{"formula": "Ti4GeN2O", "sg": "Amm2", "xc": "MACE-MPA-0 (machine-learned potential)", "average volume per atom [Å³/atom]": 11.1}